{"compound": "a-SiO2 with an OH site density of 4.1 sites/nm²", "system": "H2 adsorbed on a full inhibitor layer of HCOOH (bound by HCOOH + OH* → CHO2* + H2O; 4.1 per nm²), cell footprint 1.45 nm²", "method": "ωB97M-V//r²SCAN+rVV10", "remark": "r2SCAN+rVV10 missed its lab check on layers' densities and losses; one patch of a glass that a learned potential made; the slab has a lower form", "molecular adsorption energy (negative if bound) [eV]": -0.10}
{"compound": "clean TiN(100) surface", "system": "(dimethylamino)trimethylsilane adsorbed, cell footprint 1.16 nm²", "method": "RPBE//r²SCAN+rVV10", "remark": "not checked against measurements", "molecular adsorption energy (negative if bound) [eV]": 0.67}
{"compound": "amorphous Si3N4, surface groups: 4.3 NH2/nm² + 4.3 NH/nm²", "system": "MoO2Cl2 adsorbed on a full inhibitor layer of CF3C2H4SH (bound by CF3C2H4SH + NH2* → C3H4SF3* + NH3; 3.4 per nm²), cell footprint 1.16 nm²", "method": "HSE06-D3(BJ)//r²SCAN+rVV10", "remark": "not checked against measurements; one patch of a glass that a learned potential made; the slab has a lower form", "molecular adsorption energy (negative if bound) [eV]": -0.52}
{"compound": "a-HfO2 with an OH site density of 6.7 sites/nm²", "system": "bis(cyclopentadienyl)dimethylhafnium adsorbed on a full inhibitor layer of bis(dimethylamino)dimethylsilane (bound by SiMe2(NMe2)2 + H* → SiC4H12N* + C2H7N; 1.7 per nm²), less one molecule per cell,, cell footprint 1.19 nm²", "method": "rev-vdW-DF2//r²SCAN+rVV10", "remark": "not checked against measurements; one patch of a glass that a learned potential made", "molecular adsorption energy (negative if bound) [eV]": -1.00}
{"compound": "a-Al2O3 with an OH site density of 7.2 sites/nm²", "system": "H2 adsorbed on a full inhibitor layer of methanethiol (bound by MeSH + OH* → CH3S* + H2O; 4.5 per nm²), cell footprint 1.11 nm²", "method": "optB88-vdW//r²SCAN+rVV10", "remark": "r2SCAN+rVV10 missed its lab check on layers' densities and losses; one patch of a glass that a learned potential made; the slab has a lower form", "molecular adsorption energy (negative if bound) [eV]": -0.13}
{"compound": "bare Ru(0001)", "system": "tricarbonyl(trimethylenemethane)ruthenium adsorbed on a full inhibitor layer of CF3COOH (bound by CF3COOH → C2O2F3* + ½ H2; 6.3 per nm²), less one molecule per cell,, 1.57 nm² cell", "method": "rev-vdW-DF2//r²SCAN+rVV10", "remark": "not checked against measurements", "molecular adsorption energy (negative if bound) [eV]": -0.25}
{"compound": "amorphous TiO2 with 4.1 OH per nm²", "system": "dicarbonyl(methylcyclopentadienyl)(nitrosyl)molybdenum adsorbed, 1.46 nm² cell", "method": "HSE06-D3(BJ)//r²SCAN+rVV10", "remark": "not checked against measurements; one patch of a glass that a learned potential made", "molecular adsorption energy (negative if bound) [eV]": -1.21}
{"compound": "a-Ta2O5 with an OH site density of 4.7 sites/nm²", "system": "bis(acetylacetonato)dioxomolybdenum adsorbed, cell footprint 1.27 nm²", "method": "rev-vdW-DF2//r²SCAN+rVV10", "remark": "not checked against measurements; one patch of a glass that a learned potential made; the slab has a lower form", "molecular adsorption energy (negative if bound) [eV]": -1.65}
{"compound": "amorphous Si2N2O functionalized with NH2 at 1.7/nm², OH at 3.4/nm² and NH at 3.4/nm²", "system": "SiH4 adsorbed, cell footprint 1.18 nm²", "method": "ωB97M-V//r²SCAN+rVV10", "remark": "not checked against measurements; one patch of a glass that a learned potential made; the slab has a lower form", "molecular adsorption energy (negative if bound) [eV]": -0.34}
{"compound": "pristine Cu(111)", "system": "pentakis(dimethylamido)tantalum adsorbed on a full inhibitor layer of acetylacetone (enol) (bound by Hacac → C5H7O2* + ½ H2; 2.7 per nm²), less one molecule per cell,, cell footprint 1.48 nm²", "method": "rev-vdW-DF2//r²SCAN+rVV10", "remark": "not checked against measurements", "molecular adsorption energy (negative if bound) [eV]": -0.81}
{"compound": "amorphous WO3 with 4.1 OH per nm² (a model of tungsten's native oxide)", "system": "tricarbonyl(trimethylenemethane)ruthenium adsorbed on a full inhibitor layer of trimethoxy(propyl)silane (bound by Si(nPr)(OMe)3 + H* → SiC5H13O2* + CH4O; 2.0 per nm²), less one molecule per cell,, 1.46 nm² cell", "method": "optB88-vdW//r²SCAN+rVV10", "remark": "not checked against measurements; one patch of a glass that a learned potential made", "molecular adsorption energy (negative if bound) [eV]": -1.06}
{"compound": "pristine W(110)", "system": "methoxo(methyl)bis(methylcyclopentadienyl)hafnium adsorbed on a full inhibitor layer of 3-hexyne (bound by hexyne → C6H9* + ½ H2; 3.4 per nm²), cell footprint 1.48 nm²", "method": "rev-vdW-DF2//r²SCAN+rVV10", "remark": "not checked against measurements", "molecular adsorption energy (negative if bound) [eV]": -0.63}
{"compound": "pristine Mo(110)", "system": "bis(ethylcyclopentadienyl)ruthenium adsorbed on a full inhibitor layer of acetic acid (bound by AcOH → C2H3O* + O* + ½ H2; 3.9 per nm²), less one molecule per cell,, cell footprint 1.54 nm²", "method": "optB88-vdW//r²SCAN+rVV10", "remark": "not checked against measurements", "molecular adsorption energy (negative if bound) [eV]": -1.37}
{"compound": "hydroxylated monoclinic ZrO2(-111), with 4.5 bridging OH per nm²", "system": "dimethylbis(methylcyclopentadienyl)hafnium adsorbed, 1.33 nm² cell", "method": "rev-vdW-DF2//r²SCAN+rVV10", "remark": "not checked against measurements", "molecular adsorption energy (negative if bound) [eV]": -0.92}